the product complex of the gas-phase ligand exchange Ti(CH3)Cl3 + Al(N(CH3)2)3 → Ti(N(CH3)2)Cl3 + Al(N(CH3)2)2(CH3) (singlet spin state) was studied in ωB97X-D3(BJ), where its Ti-C distance (bond that the reaction breaks) equals 4.05 Å, its Ti-C Mayer bond order (bond that the reaction breaks) equals 0.00, its Al-N distance (bond that the reaction breaks) equals 3.68 Å, its Al-N Mayer bond order (bond that the reaction breaks) equals 0.00, its Ti-N distance (bond that the reaction forms) equals 1.82 Å and its Ti-N Mayer bond order (bond that the reaction forms) equals 1.30.

the reactant complex of the gas-phase protolysis TiCpCl3 + HCOOH → Ti(HCOO)Cl3 + CpH (singlet) was studied in ωB97X-D3(BJ), where its Ti-C distance (bond that the reaction breaks) equals 2.31 Å, its Ti-C Mayer bond order (bond that the reaction breaks) equals 2.21, its H-O distance (bond that the reaction breaks) equals 0.98 Å, its H-O Mayer bond order (bond that the reaction breaks) equals 0.91, its Ti-O distance (bond that the reaction forms) equals 3.84 Å and its Ti-O Mayer bond order (bond that the reaction forms) equals 0.02.